First-principles data

C2H4S2 (Pna2_1, No. 33), shear strain of +0.75% between the [010] and [100] directions by rVV10 -> σ_shear 0.020 GPa
lithium niobium oxide LiNb13O33 (C2/m, No. 12), shear strain of +1.5% between the [100] and [010] directions by PBEsol -> σ_shear 0.213 GPa
intermetallic Co4PdPt3 (Cm, No. 8), shear strain of +0.75% between the [100] and [010] directions by PET-OMat-S (machine-learned potential) -> σ_shear 0.521 GPa
T′-lanthanum cuprate, shear strain of +2.4% between the [100] and [001] directions by PBEsol (remark: doubtful) -> σ_shear 1.144 GPa
iron (Fm-3m, No. 225), shear strain of +1.2% between the [001] and [110] directions by r2SCAN (remark: doubtful) -> σ_shear -0.925 GPa
Ga2NSb (P3m1, No. 156), shear strain of +3% between the [1-100] and [0001] directions by LDA -> σ_shear 0.553 GPa
AuIn2 (Fm-3m), +5.4% shear strain between [001] and [110] by HSE06 -> σ_shear 1.056 GPa
intermetallic CeLi2In (P4/mmm, No. 123), shear strain of +3% between the [001] and [100] directions by MS0 (remark: doubtful: the differences between the cells may be largely numerical noise or rounding) -> σ_shear 1.140 GPa
tantalum molybdenum oxide Ta2MoO8 (Cmm2, No. 35), shear strain of +4.5% between the [010] and [001] directions by r2SCAN -> σ_shear 2.478 GPa